Simulation summary

formula	system	theory	remark	water coverage [H2O per nm²]
the (100) surface of antipolar orthorhombic (Pbca) ZrO2	long axis a, with water at a chemical potential of -1.0 eV from a free molecule's energy at 0 K, lowest termination found	r2SCAN+rVV10	not checked against measurements	7.5
(110) surface of tetragonal (P42/nmc) Hf0.5Zr0.5O2	indexed on the primitive cell, with water at a chemical potential of -1.5 eV from a free molecule's energy at 0 K, lowest termination found	r2SCAN+rVV10	not checked against measurements	7.6
(211) surface of antipolar orthorhombic (Pbca) HfO2	long axis a, with water at a chemical potential of -1.0 eV from a free molecule's energy at 0 K, lowest termination found	r2SCAN+rVV10	not checked against measurements	8.9